{"compound": "SiMe3Cl adsorbed on amorphous SiO2 with 4.1 OH per nm²", "system": "0.69 intact molecules per nm²", "method": "RPBE-D3//r2SCAN+rVV10", "remark": "the same calculation in r2SCAN+rVV10 missed its lab check; one small patch, and a learned potential made the glass; the surface is metastable, as it has a lower form", "electronic adsorption energy ΔE_ads, exothermic negative [eV]": -0.84}
{"compound": "CH3OH adsorbed on Ru(0001) already carrying 11.8 O adatoms per square nanometre", "system": "cell cross-section 1.02 nm^2", "method": "rev-vdW-DF2", "remark": "this method missed its lab check on clean surfaces", "adsorbate binding energy (negative = attractive) [eV]": -0.73, "change in adsorbate binding energy from the clean surface (positive = weakened, negative = strengthened) [eV]": 0.03}